DFT results

antifluorite K2PtCl6 [Fm-3m] by HSE06@PBE -> calculated minimum direct band gap 3.147 eV
BiSbSeTe2, freestanding sheet, uniaxial ΔL/L0 = +0.8% along the in-plane direction orthogonal to a shortest lattice vector by GGA-PBE -> average nearest-neighbor distance ⟨dNN⟩ 3.038 Å, thickness d from the bottommost to the topmost atom 7.171 Å, minimum first-shell coordination distance d_min of Bi 3.058 Å, maximum distance from Bi to its first-shell neighbors 3.121 Å, in-plane transverse strain -0.178 %